MAX-phase Mo<sub>2</sub>GaC, structure optimized with r2SCAN; r²SCAN + SOC + Boltzmann transport with a constant relaxation time (remark: the same calculation in r2SCAN missed its lab check on Hall coefficients for a constant mean free path; the mean Hall coefficient's sign depends on the scattering that is assumed; so anisotropic that a polycrystal's value can lie far from the mean); ordinary low-field Hall coefficient R<sub>H</sub> for B ∥ a at 295 K (negative for electrons): -0.449 ×10⁻¹⁰ m³/C; low-field ordinary Hall coefficient R<sub>H</sub> at 295 K for B ∥ c: 0.702 ×10⁻¹⁰ m³/C; directional mean of the ordinary Hall coefficient for ω<sub>cτ</sub> ≪ 1 at 295 K (R<sub>H</sub> < 0 for electrons): -0.065 ×10⁻¹⁰ m³/C
SrAu3Al2 in Pnma, r2SCAN structure, axes b < c < a; HSE06 + Boltzmann transport with a constant mean free path (remark: the same calculation in r2SCAN missed its lab check; a component's sign depends on the scattering that is assumed); ordinary low-field Hall coefficient R<sub>H</sub> for B ∥ a at 295 K (negative for electrons): -0.399 ×10⁻¹⁰ m³/C; low-field ordinary Hall constant at 295 K for a field applied along the b direction (positive if hole-like): -4.25 ×10⁻¹⁰ m³/C; low-field ordinary Hall coefficient R<sub>H</sub> at 295 K for B ∥ c: -4.76 ×10⁻¹⁰ m³/C; directional mean of the ordinary Hall coefficient for ω<sub>cτ</sub> ≪ 1 at 295 K (R<sub>H</sub> < 0 for electrons): -3.14 ×10⁻¹⁰ m³/C
ScNiP in Pnma, orthorhombic, r2SCAN-relaxed structure, b < a < c; r²SCAN + Boltzmann transport with a constant relaxation time (remark: this method missed its lab check on Hall coefficients for a constant mean free path; its Fermi surface is small, so slight doping could change this greatly; the mean Hall coefficient's sign depends on the scattering that is assumed; so anisotropic that a polycrystal's value can lie far from the mean); ordinary low-field Hall coefficient R<sub>H</sub> for B ∥ a at 295 K (negative for electrons): -360 ×10⁻¹⁰ m³/C; low-field ordinary Hall constant at 295 K for a field applied along the b direction (positive if hole-like): 147 ×10⁻¹⁰ m³/C; low-field ordinary Hall coefficient R<sub>H</sub> at 295 K for B ∥ c: 452 ×10⁻¹⁰ m³/C; directional mean of the ordinary Hall coefficient for ω<sub>cτ</sub> ≪ 1 at 295 K (R<sub>H</sub> < 0 for electrons): 79.9 ×10⁻¹⁰ m³/C
YCoC<sub>2</sub> in Amm2, orthorhombic, cell setting with a < b < c; r²SCAN + Boltzmann transport with electron-phonon scattering (remark: this method missed its lab check on Hall coefficients for a constant mean free path; the functionals disagree on the Hall coefficient's sign); ordinary low-field Hall coefficient R<sub>H</sub> for B ∥ a at 295 K (negative for electrons): 4.29 ×10⁻¹⁰ m³/C; low-field ordinary Hall constant at 295 K for a field applied along the b direction (positive if hole-like): 3.04 ×10⁻¹⁰ m³/C; low-field ordinary Hall coefficient R<sub>H</sub> at 295 K for B ∥ c: -8.90 ×10⁻¹⁰ m³/C; directional mean of the ordinary Hall coefficient for ω<sub>cτ</sub> ≪ 1 at 295 K (R<sub>H</sub> < 0 for electrons): -0.522 ×10⁻¹⁰ m³/C
CaIrSi3 in I4mm, r2SCAN structure; HSE06 + Boltzmann transport with a constant relaxation time (remark: the same calculation in r2SCAN missed its lab check on Hall coefficients for a constant mean free path); ordinary low-field Hall coefficient R<sub>H</sub> for B ∥ a at 295 K (negative for electrons): 3.35 ×10⁻¹⁰ m³/C; low-field ordinary Hall coefficient R<sub>H</sub> at 295 K for B ∥ c: 0.145 ×10⁻¹⁰ m³/C; directional mean of the ordinary Hall coefficient for ω<sub>cτ</sub> ≪ 1 at 295 K (R<sub>H</sub> < 0 for electrons): 2.28 ×10⁻¹⁰ m³/C
Hf<sub>5</sub>NiSb<sub>3</sub> in P6<sub>3</sub>/mcm, hexagonal, structure optimized with r2SCAN; r²SCAN + SOC + Boltzmann transport with a constant mean free path (remark: the same calculation in r2SCAN missed its lab check; the mean Hall coefficient's sign depends on the scattering that is assumed; so anisotropic that a polycrystal's value can lie far from the mean); ordinary low-field Hall coefficient R<sub>H</sub> for B ∥ a at 295 K (negative for electrons): 2.12 ×10⁻¹⁰ m³/C; low-field ordinary Hall coefficient R<sub>H</sub> at 295 K for B ∥ c: 1.67 ×10⁻¹⁰ m³/C; directional mean of the ordinary Hall coefficient for ω<sub>cτ</sub> ≪ 1 at 295 K (R<sub>H</sub> < 0 for electrons): 1.97 ×10⁻¹⁰ m³/C
Ca<sub>7</sub>Tl<sub>3</sub>N<sub>2</sub> in Cmmm, orthorhombic, r2SCAN-optimized geometry with lattice parameters c < a < b; HSE06 + Boltzmann transport with a constant mean free path (remark: the same calculation in r2SCAN missed its lab check; a component's sign depends on the scattering that is assumed; may not be converged; so anisotropic that a polycrystal's value can lie far from the mean); ordinary low-field Hall coefficient R<sub>H</sub> for B ∥ a at 295 K (negative for electrons): -0.355 ×10⁻¹⁰ m³/C; low-field ordinary Hall constant at 295 K for a field applied along the b direction (positive if hole-like): 0.415 ×10⁻¹⁰ m³/C; low-field ordinary Hall coefficient R<sub>H</sub> at 295 K for B ∥ c: 15.2 ×10⁻¹⁰ m³/C; directional mean of the ordinary Hall coefficient for ω<sub>cτ</sub> ≪ 1 at 295 K (R<sub>H</sub> < 0 for electrons): 5.09 ×10⁻¹⁰ m³/C
hcp Cs, structure optimized with r2SCAN; PBEsol + Boltzmann transport with a constant mean free path (remark: the same calculation in r2SCAN missed its lab check); ordinary low-field Hall coefficient R<sub>H</sub> for B ∥ a at 295 K (negative for electrons): -6.34 ×10⁻¹⁰ m³/C; low-field ordinary Hall coefficient R<sub>H</sub> at 295 K for B ∥ c: -4.21 ×10⁻¹⁰ m³/C; directional mean of the ordinary Hall coefficient for ω<sub>cτ</sub> ≪ 1 at 295 K (R<sub>H</sub> < 0 for electrons): -5.63 ×10⁻¹⁰ m³/C
YNiSi3 in Cmmm, r2SCAN structure, axes a < c < b; LAK + Boltzmann transport with a constant mean free path (remark: the same calculation in r2SCAN missed its lab check; a component's sign depends on the scattering that is assumed; so anisotropic that a polycrystal's value can lie far from the mean); ordinary low-field Hall coefficient R<sub>H</sub> for B ∥ a at 295 K (negative for electrons): -0.606 ×10⁻¹⁰ m³/C; low-field ordinary Hall constant at 295 K for a field applied along the b direction (positive if hole-like): 4.84 ×10⁻¹⁰ m³/C; low-field ordinary Hall coefficient R<sub>H</sub> at 295 K for B ∥ c: -3.53 ×10⁻¹⁰ m³/C; directional mean of the ordinary Hall coefficient for ω<sub>cτ</sub> ≪ 1 at 295 K (R<sub>H</sub> < 0 for electrons): 0.235 ×10⁻¹⁰ m³/C
PtTe in R-3m, rhombohedral, structure optimized with r2SCAN; HSE06 + Boltzmann transport with a constant mean free path (remark: the same calculation in r2SCAN missed its lab check; without dispersion, so weakly bound layers or chains may lie too far apart); ordinary low-field Hall coefficient R<sub>H</sub> for B ∥ a at 295 K (negative for electrons): 1.54 ×10⁻¹⁰ m³/C; low-field ordinary Hall coefficient R<sub>H</sub> at 295 K for B ∥ c: 2.10 ×10⁻¹⁰ m³/C; directional mean of the ordinary Hall coefficient for ω<sub>cτ</sub> ≪ 1 at 295 K (R<sub>H</sub> < 0 for electrons): 1.72 ×10⁻¹⁰ m³/C
AgTe<sub>3</sub> in Im-3m, cubic, structure optimized with r2SCAN; HSE06 + Boltzmann transport with a constant mean free path (remark: the same calculation in r2SCAN missed its lab check; without dispersion, so weakly bound layers or chains may lie too far apart; the lattice has imaginary phonons at 295 K in one or more functionals); ordinary Hall effect (OHE) coefficient at 295 K (weak field, negative for electrons): -0.449 ×10⁻¹⁰ m³/C
Pd<sub>5</sub>HgAs in P4/mmm, tetragonal, structure optimized with r2SCAN; PBEsol + Boltzmann transport with a constant relaxation time (remark: the same calculation in r2SCAN missed its lab check on Hall coefficients for a constant mean free path; a component's sign depends on the scattering that is assumed); ordinary low-field Hall coefficient R<sub>H</sub> for B ∥ a at 295 K (negative for electrons): 0.764 ×10⁻¹⁰ m³/C; low-field ordinary Hall coefficient R<sub>H</sub> at 295 K for B ∥ c: -1.36 ×10⁻¹⁰ m³/C; directional mean of the ordinary Hall coefficient for ω<sub>cτ</sub> ≪ 1 at 295 K (R<sub>H</sub> < 0 for electrons): 0.055 ×10⁻¹⁰ m³/C
YPd<sub>2</sub>O<sub>4</sub> in I4<sub>1</sub>/a, tetragonal, structure optimized with r2SCAN; LAK + Boltzmann transport with a constant relaxation time (remark: the same calculation in r2SCAN missed its lab check on Hall coefficients for a constant mean free path; the mean Hall coefficient's sign depends on the scattering that is assumed; so anisotropic that a polycrystal's value can lie far from the mean; numerically unsure, as it hardly conducts in one direction); ordinary low-field Hall coefficient R<sub>H</sub> for B ∥ a at 295 K (negative for electrons): -3.26 ×10⁻¹⁰ m³/C; low-field ordinary Hall coefficient R<sub>H</sub> at 295 K for B ∥ c: 0.669 ×10⁻¹⁰ m³/C; directional mean of the ordinary Hall coefficient for ω<sub>cτ</sub> ≪ 1 at 295 K (R<sub>H</sub> < 0 for electrons): -1.95 ×10⁻¹⁰ m³/C
NaGe<sub>6</sub>As<sub>6</sub> in C2/m, monoclinic, relaxed using the r2SCAN functional, b the shortest axis and a the longest; PBEsol + Boltzmann transport with a constant relaxation time (remark: the same calculation in r2SCAN missed its lab check on Hall coefficients for a constant mean free path; a component's sign depends on the scattering that is assumed; so anisotropic that a polycrystal's value can lie far from the mean); directional mean of the ordinary Hall coefficient for ω<sub>cτ</sub> ≪ 1 at 295 K (R<sub>H</sub> < 0 for electrons): -8.91 ×10⁻¹⁰ m³/C
RhSi in P2<sub>1</sub>/c, monoclinic, crystal structure from r²SCAN, cell edges a, b, c in order of increasing length; LAK + Boltzmann transport with a constant mean free path (remark: the same calculation in r2SCAN missed its lab check); directional mean of the ordinary Hall coefficient for ω<sub>cτ</sub> ≪ 1 at 295 K (R<sub>H</sub> < 0 for electrons): 9.14 ×10⁻¹⁰ m³/C
HfBi2 in Pnnm, r2SCAN structure, axes c < a < b; HSE06 + Boltzmann transport with a constant relaxation time (remark: the same calculation in r2SCAN missed its lab check on Hall coefficients for a constant mean free path; without dispersion, so weakly bound layers or chains may lie too far apart; the mean Hall coefficient's sign depends on the scattering that is assumed; so anisotropic that a polycrystal's value can lie far from the mean); ordinary low-field Hall coefficient R<sub>H</sub> for B ∥ a at 295 K (negative for electrons): 11.3 ×10⁻¹⁰ m³/C; low-field ordinary Hall constant at 295 K for a field applied along the b direction (positive if hole-like): 0.873 ×10⁻¹⁰ m³/C; low-field ordinary Hall coefficient R<sub>H</sub> at 295 K for B ∥ c: -6.33 ×10⁻¹⁰ m³/C; directional mean of the ordinary Hall coefficient for ω<sub>cτ</sub> ≪ 1 at 295 K (R<sub>H</sub> < 0 for electrons): 1.95 ×10⁻¹⁰ m³/C
Ba<sub>2</sub>Cu<sub>3</sub>P<sub>4</sub> in Ibam, orthorhombic, r2SCAN-optimized geometry with lattice parameters c < a < b; PBEsol + Boltzmann transport with a constant mean free path (remark: the same calculation in r2SCAN missed its lab check); ordinary low-field Hall coefficient R<sub>H</sub> for B ∥ a at 295 K (negative for electrons): 9.10 ×10⁻¹⁰ m³/C; low-field ordinary Hall constant at 295 K for a field applied along the b direction (positive if hole-like): 8.34 ×10⁻¹⁰ m³/C; low-field ordinary Hall coefficient R<sub>H</sub> at 295 K for B ∥ c: 10.5 ×10⁻¹⁰ m³/C; directional mean of the ordinary Hall coefficient for ω<sub>cτ</sub> ≪ 1 at 295 K (R<sub>H</sub> < 0 for electrons): 9.32 ×10⁻¹⁰ m³/C
LaNiAsO in P4/nmm, tetragonal, structure optimized with r2SCAN; r²SCAN + SOC + Boltzmann transport with a constant relaxation time (remark: the same calculation in r2SCAN missed its lab check on Hall coefficients for a constant mean free path; the mean Hall coefficient's sign depends on the scattering that is assumed; so anisotropic that a polycrystal's value can lie far from the mean; numerically unsure, as it hardly conducts in one direction); ordinary low-field Hall coefficient R<sub>H</sub> for B ∥ a at 295 K (negative for electrons): -3.48 ×10⁻¹⁰ m³/C; low-field ordinary Hall coefficient R<sub>H</sub> at 295 K for B ∥ c: -1.19 ×10⁻¹⁰ m³/C; directional mean of the ordinary Hall coefficient for ω<sub>cτ</sub> ≪ 1 at 295 K (R<sub>H</sub> < 0 for electrons): -2.71 ×10⁻¹⁰ m³/C
BaMo<sub>3</sub>Se<sub>3</sub> in P6<sub>3</sub>/m, hexagonal, structure optimized with r2SCAN; LAK + Boltzmann transport with a constant mean free path (remark: the same calculation in r2SCAN missed its lab check; the mean Hall coefficient's sign depends on the scattering that is assumed; may not be converged; so anisotropic that a polycrystal's value can lie far from the mean; numerically unsure, as it hardly conducts in one direction); ordinary low-field Hall coefficient R<sub>H</sub> for B ∥ a at 295 K (negative for electrons): -9.06 ×10⁻¹⁰ m³/C; low-field ordinary Hall coefficient R<sub>H</sub> at 295 K for B ∥ c: -204 ×10⁻¹⁰ m³/C; directional mean of the ordinary Hall coefficient for ω<sub>cτ</sub> ≪ 1 at 295 K (R<sub>H</sub> < 0 for electrons): -74.1 ×10⁻¹⁰ m³/C
SrCu2Ge2 in I4/mmm, r2SCAN structure; HSE06 + Boltzmann transport with a constant mean free path (remark: the same calculation in r2SCAN missed its lab check); ordinary low-field Hall coefficient R<sub>H</sub> for B ∥ a at 295 K (negative for electrons): 0.978 ×10⁻¹⁰ m³/C; low-field ordinary Hall coefficient R<sub>H</sub> at 295 K for B ∥ c: -0.483 ×10⁻¹⁰ m³/C; directional mean of the ordinary Hall coefficient for ω<sub>cτ</sub> ≪ 1 at 295 K (R<sub>H</sub> < 0 for electrons): 0.491 ×10⁻¹⁰ m³/C
YB4 in P4/mbm, r2SCAN structure; HSE06 + Boltzmann transport with a constant mean free path (remark: the same calculation in r2SCAN missed its lab check; so anisotropic that a polycrystal's value can lie far from the mean); ordinary low-field Hall coefficient R<sub>H</sub> for B ∥ a at 295 K (negative for electrons): -1.84 ×10⁻¹⁰ m³/C; low-field ordinary Hall coefficient R<sub>H</sub> at 295 K for B ∥ c: -15.4 ×10⁻¹⁰ m³/C; directional mean of the ordinary Hall coefficient for ω<sub>cτ</sub> ≪ 1 at 295 K (R<sub>H</sub> < 0 for electrons): -6.36 ×10⁻¹⁰ m³/C
Cu<sub>3</sub>AsS<sub>4</sub> in P-43m, cubic, structure optimized with r2SCAN; LAK + Boltzmann transport with a constant relaxation time (remark: the same calculation in r2SCAN missed its lab check on Hall coefficients for a constant mean free path; the mean Hall coefficient's sign depends on the scattering that is assumed); ordinary Hall effect (OHE) coefficient at 295 K (weak field, negative for electrons): -8.12 ×10⁻¹⁰ m³/C
B19 MoPt, r2SCAN-relaxed structure, b < a < c; LAK + Boltzmann transport with a constant relaxation time (remark: the same calculation in r2SCAN missed its lab check on Hall coefficients for a constant mean free path; so anisotropic that a polycrystal's value can lie far from the mean); ordinary low-field Hall coefficient R<sub>H</sub> for B ∥ a at 295 K (negative for electrons): 3.02 ×10⁻¹⁰ m³/C; low-field ordinary Hall constant at 295 K for a field applied along the b direction (positive if hole-like): 5.53 ×10⁻¹⁰ m³/C; low-field ordinary Hall coefficient R<sub>H</sub> at 295 K for B ∥ c: 1.30 ×10⁻¹⁰ m³/C; directional mean of the ordinary Hall coefficient for ω<sub>cτ</sub> ≪ 1 at 295 K (R<sub>H</sub> < 0 for electrons): 3.28 ×10⁻¹⁰ m³/C
HfPdGe in P2<sub>1</sub>/m, monoclinic, r2SCAN-relaxed structure, b < a < c; HSE06 + Boltzmann transport with a constant mean free path (remark: the same calculation in r2SCAN missed its lab check; so anisotropic that a polycrystal's value can lie far from the mean); directional mean of the ordinary Hall coefficient for ω<sub>cτ</sub> ≪ 1 at 295 K (R<sub>H</sub> < 0 for electrons): 11.1 ×10⁻¹⁰ m³/C